formula	symmetry	system	functional	result
4Hb-TaSe2	-	Lu_Ta center (site 2 of 2), 1 out of 12	HSE06+D3(BJ)	density of states within about 0.4 eV of the Fermi level 0.410 states/eV per atom
ScPd7Ge2	I4/mmm	-	DFT-PBEsol	lowest optical phonon at the zone centre (negative if imaginary) 76.66 cm⁻¹